Computed values

| Formula | Space group | Method | ρ$_{calc}$ [g/cc] | E$_{compound}$ − E$_{competing}$ phases [meV per atom] | Fermi-level density of states [per eV per atom] |
|---|---|---|---|---|---|
| BaSmBi | I4/mmm | r2SCAN | 7.11 | 35 | 0.94 |